Simulation summary

We ran r²SCAN on orthorhombic perovskite barium uranate(IV) and found that its volumetric mass density is 8.15 g cm⁻³, its formation energy with respect to competing phases is -31 meV/atom and its cohesive energy (E_coh) is 6.62 eV atom⁻¹. Experiment gives BaUO3 (perovskite type) a density of 8.324 g/cm³ (X-ray cell volume).
When Ca3Ni8Pt (R-3m) is calculated with r²SCAN, the volumetric mass density is 7.42 g cm⁻³, the formation energy with respect to competing phases is -6 meV/atom, the cohesive energy (E_coh) is 4.35 eV atom⁻¹ and the density of states at the Fermi level is 0.64 per eV per atom.
When silver carbonate (Ag2CO3) (P21/m) is calculated with r²SCAN, the volumetric mass density is 6.10 g cm⁻³, the formation energy with respect to competing phases is -57 meV/atom and the cohesive energy (E_coh) is 4.50 eV atom⁻¹. When it is measured, the density is 6.077 g/cm³ (given as specific gravity).
When La2C2Te (C2/c) is calculated with r2SCAN+rVV10, the volumetric mass density is 6.02 g cm⁻³, the formation energy with respect to competing phases is 17 meV/atom, the cohesive energy (E_coh) is 6.27 eV atom⁻¹ and the density of states at the Fermi level is 0.18 per eV per atom.
We ran r²SCAN on YHgIn (P-62m) and found that its volumetric mass density is 9.10 g cm⁻³, its formation energy with respect to competing phases is 55 meV/atom, its cohesive energy (E_coh) is 2.89 eV atom⁻¹ and its density of states at the Fermi level is 0.39 per eV per atom.
When Y4Ti3SnO14 (R-3m) is calculated with r²SCAN, the volumetric mass density is 5.31 g cm⁻³, the formation energy with respect to competing phases is 10 meV/atom and the cohesive energy (E_coh) is 6.79 eV atom⁻¹.
When tetragonal lanthanum dicarbide is calculated with r²SCAN, the volumetric mass density is 5.27 g cm⁻³, the formation energy with respect to competing phases is -13 meV/atom, the cohesive energy (E_coh) is 6.71 eV atom⁻¹ and the density of states at the Fermi level is 0.32 per eV per atom. Measurements on it find a density of 5.29 g/cm³ (tetragonal, 298 K).
We ran r²SCAN on Fe31Ga (Fm-3m) and found that its volumetric mass density is 7.94 g cm⁻³, its formation energy with respect to competing phases is 0 meV/atom, its cohesive energy (E_coh) is 4.62 eV atom⁻¹ and its density of states at the Fermi level is 0.75 per eV per atom.
When Cu2SnSe2S (Cc) is calculated with r²SCAN, the volumetric mass density is 5.45 g cm⁻³, the formation energy with respect to competing phases is 32 meV/atom and the cohesive energy (E_coh) is 3.52 eV atom⁻¹.
When Mg6TiO8 (Fm-3m) is calculated with r²SCAN, the volumetric mass density is 3.57 g cm⁻³, the formation energy with respect to competing phases is 32 meV/atom and the cohesive energy (E_coh) is 5.54 eV atom⁻¹.
We ran r²SCAN on V3CSe (Cmcm) and found that its volumetric mass density is 6.43 g cm⁻³, its formation energy with respect to competing phases is 239 meV/atom, its cohesive energy (E_coh) is 5.36 eV atom⁻¹ and its density of states at the Fermi level is 0.65 per eV per atom.
We ran r²SCAN on eta-Ti4Ni2O and found that its volumetric mass density is 6.01 g cm⁻³, its formation energy with respect to competing phases is -66 meV/atom, its cohesive energy (E_coh) is 5.56 eV atom⁻¹ and its density of states at the Fermi level is 0.64 per eV per atom.
We ran r2SCAN+rVV10 on Ba6Al2O8(O2) (I4/m) and found that its volumetric mass density is 5.55 g cm⁻³, its formation energy with respect to competing phases is 53 meV/atom and its cohesive energy (E_coh) is 5.65 eV atom⁻¹.
We ran r2SCAN+U on SrCrTeO6 (C2) and found that its volumetric mass density is 4.93 g cm⁻³ and its formation energy with respect to competing phases is 13 meV/atom.
When orthorhombic calcium hafnate (Pnma) (nonmagnetic calculation) is calculated with r²SCAN, the volumetric mass density is 6.97 g cm⁻³ and the cohesive energy (E_coh) is 7.05 eV atom⁻¹.
When W31Zn (Fm-3m) is calculated with r²SCAN, the volumetric mass density is 18.88 g cm⁻³, the formation energy with respect to competing phases is 35 meV/atom, the cohesive energy (E_coh) is 7.73 eV atom⁻¹ and the density of states at the Fermi level is 0.39 per eV per atom.
When Fe5Ge (P-3m1) is calculated with r²SCAN, the volumetric mass density is 8.14 g cm⁻³, the formation energy with respect to competing phases is 7 meV/atom, the cohesive energy (E_coh) is 4.59 eV atom⁻¹ and the density of states at the Fermi level is 0.59 per eV per atom.
We ran r²SCAN on bismuth orthoborate (BiBO3) (P21/c) and found that its volumetric mass density is 6.77 g cm⁻³, its formation energy with respect to competing phases is 0 meV/atom and its cohesive energy (E_coh) is 5.38 eV atom⁻¹.
When Cu2CdIn2Se5 (Cm) is calculated with r²SCAN, the volumetric mass density is 5.65 g cm⁻³, the formation energy with respect to competing phases is 12 meV/atom and the cohesive energy (E_coh) is 3.22 eV atom⁻¹.
When AgIrTe4 (P21/c) is calculated with r²SCAN, the volumetric mass density is 8.78 g cm⁻³, the formation energy with respect to competing phases is 36 meV/atom, the cohesive energy (E_coh) is 3.36 eV atom⁻¹ and the density of states at the Fermi level is 0.20 per eV per atom.
We ran r²SCAN on ZrNbN2 (P63/mmc) and found that its volumetric mass density is 7.78 g cm⁻³, its formation energy with respect to competing phases is 118 meV/atom, its cohesive energy (E_coh) is 6.95 eV atom⁻¹ and its density of states at the Fermi level is 0.52 per eV per atom.
We ran r2SCAN+rVV10 on potassium thiotellurite (K2TeS3) (P21/c) and found that its volumetric mass density is 2.71 g cm⁻³, its formation energy with respect to competing phases is -57 meV/atom and its cohesive energy (E_coh) is 3.14 eV atom⁻¹.
When Pr3Al4Si6 (P-3m1) is calculated with r²SCAN, the volumetric mass density is 4.21 g cm⁻³, the formation energy with respect to competing phases is 19 meV/atom and the density of states at the Fermi level is 0.29 per eV per atom.
We ran r²SCAN on Al7CrTa16O48 (Fmmm) and found that its volumetric mass density is 8.37 g cm⁻³, its formation energy with respect to competing phases is 35 meV/atom and its cohesive energy (E_coh) is 7.10 eV atom⁻¹.
When Ca3Ga4O9 (Cmm2) is calculated with r²SCAN, the volumetric mass density is 4.24 g cm⁻³, the formation energy with respect to competing phases is -5 meV/atom and the cohesive energy (E_coh) is 5.27 eV atom⁻¹.
We ran r²SCAN on Ba3Au3Zn2 (Cmcm) and found that its volumetric mass density is 8.23 g cm⁻³, its formation energy with respect to competing phases is 31 meV/atom, its cohesive energy (E_coh) is 3.02 eV atom⁻¹ and its density of states at the Fermi level is 0.65 per eV per atom.
We ran r2SCAN+rVV10 on chalcopyrite CuBS2 and found that its volumetric mass density is 4.12 g cm⁻³, its formation energy with respect to competing phases is -23 meV/atom and its cohesive energy (E_coh) is 4.61 eV atom⁻¹.
When AgSbTe (Pnma) is calculated with r²SCAN, the volumetric mass density is 5.93 g cm⁻³, the formation energy with respect to competing phases is 25 meV/atom and the cohesive energy (E_coh) is 2.62 eV atom⁻¹.
We ran r²SCAN on Ba2MoO4 (I4/mmm) (nonmagnetic calculation) and found that its volumetric mass density is 6.65 g cm⁻³, its cohesive energy (E_coh) is 5.68 eV atom⁻¹ and its density of states at the Fermi level is 0.375 per eV per atom.
We ran r2SCAN+rVV10 on PdGa15Ge4Sb8Te4 (Cm) and found that its volumetric mass density is 5.60 g cm⁻³, its formation energy with respect to competing phases is 70 meV/atom, its cohesive energy (E_coh) is 3.26 eV atom⁻¹ and its density of states at the Fermi level is 0.07 per eV per atom.
We ran r2SCAN+rVV10 on K11In6Bi9 (P-1) and found that its volumetric mass density is 5.31 g cm⁻³, its formation energy with respect to competing phases is -23 meV/atom and its cohesive energy (E_coh) is 2.36 eV atom⁻¹.
We ran r2SCAN+U on Fe5O7 (Cm) and found that its volumetric mass density is 5.54 g cm⁻³ and its formation energy with respect to competing phases is 126 meV/atom.